Calculated properties

Ru_Nb in NbSi2(10-12) (Si-terminated, site depth 4.1 Å) by BEEF-vdW on rescaled rev-vdW-DF2 geometries (remark: the same calculation in rev-vdW-DF2 missed its lab check on pure metals) => E_sub (Ru replacing Nb, solid Ru and Nb as references) 0.66 eV
vapor-phase elimination of atomic O from FeOF2 to give FeF2 by r2SCAN-D4//ωB97X-D3(BJ) (remark: not checked against measurements; the double hybrid and the other functionals disagree) => D_0 3.21 eV
polar orthorhombic (Pca2_1) HfO2, Al on 12.5% of cation sites, Ce on 6.25% of cation sites, compensating O vacancies on 3.12% of O sites, stress-free, one Hf26Al4Ce2O62 SQS, homogeneous ferroelectric reversal, oxygen shifting across the cation planes via the Pbcm phase by DFT (r2SCAN) (remark: the same calculation in r2SCAN+rVV10 missed its lab check; real films switch at far lower fields) => intrinsic coercive field from the maximum slope of the switching path, forward 19.1 MV/cm, intrinsic coercive field from the maximum slope of the switching path, backward 18.3 MV/cm
reaction Ta((CH3)3CN)(N(CH3)2)3* → Ta(CH3C(CH2)(CH3)N)(N(CH3)2)3* + H* on Si-terminated TaSi2(10-12) by optB88-vdW//rev-vdW-DF2 (remark: the same calculation in rev-vdW-DF2 missed its lab check) => forward activation barrier from the adsorbed reactant 1.60 eV, transition-state energy relative to the gas-phase reactant -0.80 eV
zinc-blende AlP (space group F-43m), Sb on Al's site, with the pure elements as reservoirs by rev-vdW-DF2 with HSE06 band edges (remark: not checked against measurements) => formation energy (EF = Eg/2) 2.88 eV, stable charge state q at midgap EF 1 e
monoclinic ZrO2 (space group P21/c), Fe on Zr's site, charge +2, spin 3, about C1 symmetry, nucleus: Fe with 6 O at 1.80 to 2.21 Å, part of the defect and with the most spin by PBEsol on HSE06 geometries (remark: transition-metal guests' couplings missed their lab check; not a gapped ground state in this method; the orbital term is left out, and may be large) => ⁵⁷Fe isotropic HFC constant -7.39 MHz, anisotropic ⁵⁷Fe hyperfine coupling constant b (A∥ = a + 2b) 2.53 MHz
fluorinated α-Al2O3(0001) with 15.3×10¹⁴ F/cm², reaction Al* + 3 F* + 3 SiI4(g) → Al vacancy + AlI3(g) + 3 SiFI3(g) at a top Al atom (originally bonded to 3 O and 3 F), lateral cell area of 1.37 nm² by rev-vdW-DF2//r2SCAN+rVV10 (remark: r2SCAN+rVV10 missed its lab check on which materials etch) => overall reaction energy, normalized per atom removed 3.51 eV
4H-SiC, Ca_Si defect, at the k site of Si, total magnetic moment 1 μ_B for q = -1 and 0 μ_B for q = -2 by DD-r2SCAN => charge-state transition level (-1/-2) referenced to the VBM 1.74 eV, charge-state transition level (-1/-2) under the CBM 1.76 eV
amorphous gallium zinc oxide (Ga:Zn = 2:1 in atomic ratio) with interstitial fluorine, site of a twofold-coordinated fluoride anion at charge -1, F–Ga and F–Zn distances of 1.91 and 1.96 Å respectively, Fermi energy at the conduction band edge, with respect to ½F2 by DD-PBE0 (remark: a learned potential made the glass; not checked against measurements; one site in one model) => formation energy of the defect in the -1 charge state -3.81 eV
amorphous SiO2 with a surface OH density of 4.1 nm⁻², gain peak (mostly the antisymmetric N-C stretch of CH3 bonded to N) in the infrared difference spectrum (after less before, reacting groups only, field normal to the surface, 20 cm-1 line width) of the step O-H* + SiMe2(NMe2)2 → O-SiMe(NMe2)2* + CH4, lateral cell size 1.5 nm² by r2SCAN+rVV10 (remark: such values missed their lab check in r2SCAN+rVV10; one small patch, and a learned potential made the glass; the product may have lower forms) => harm. freq. 1199 1/cm
bare Cu(111), reaction AlMe3 → C3H8Al* + H* (by C-H scission; AlMe3 = trimethylaluminium), 0.88 nm² cell by rev-vdW-DF2//r2SCAN+rVV10 (remark: not checked against measurements) => ΔE, separated reactants → adsorbed products -0.43 eV
amorphous indium gallium oxide with an atomic In:Ga ratio of 1:5, O atom (bonded to 2 In and 2 Ga at 1.87 to 2.25 Å), melt-quench model no. 2, without defects by HSE06 on r2SCAN geometries (remark: such values missed their lab check; a learned potential made the glass) => ¹⁷O QCC (C_Q) -3.47 MHz
amorphous mixed oxide of indium, gallium and zinc in the atomic proportions 4:2:3, O atom (bonded to 2 In and 1 Zn; 2.85 Å from the defect) at an O vacancy holding one H (charge +1; as H on metal; the missing O was bonded to 2 In and 2 Zn; nearest metals In at 2.0 Å, Zn at 2.2 Å, In at 2.3 Å, Zn at 2.6 Å and In at 3.4 Å) by HSE06 on r2SCAN geometries (remark: such values missed their lab check; a learned potential made the glass) => ¹⁷O QCC (C_Q) 6.20 MHz
O in place of one Si atom 5.4 Å below the Si-terminated C49-TiSi2(021) surface, axes a < c < b by RPBE on rescaled rev-vdW-DF2 geometries (remark: the same calculation in rev-vdW-DF2 missed its lab check on pure metals; the real surface would probably be partly covered by its own adatoms) => E_f(O_Si) referenced to H2O(g) − H2(g) and solid Si 1.90 eV
amorphous HfO2 with 6.7 OH sites per square nanometer on which Ru(dmbd)(CO)3 has released CO to leave adsorbed Ru(dmbd)(CO)2, reaction Ru(dmbd)(CO)2* + H2 → Ru(dmbd)(CO)(H2)* + CO, lateral cell area: 1.19 nm² by HSE06-D3(BJ)//r2SCAN+rVV10 (remark: not checked against measurements; one patch of a glass that a learned potential made; the precursor's own reaction is doubtful) => ΔE, separated reactants → adsorbed products 0.99 eV, energy of the separated products relative to the separated reactants 1.23 eV, reaction energy for desorption of the gaseous product 0.24 eV
Si(100)-(2×1), with one H on each dimer atom, reaction [C4H9O3P]H* + HfCl4 → [C4H9O3P]HfCl3* + HCl at a full inhibitor layer of butylphosphonic acid (bound by BuPO3H2 + H* → PC4H10O3* + H2; 5.1 per nm²), 1.18 nm² cell by optB88-vdW//r2SCAN+rVV10 (remark: not checked against measurements; from a constrained structure, not a true saddle; the products lie above the transition state) => transition-state energy referenced to the reactants at infinite separation 1.34 eV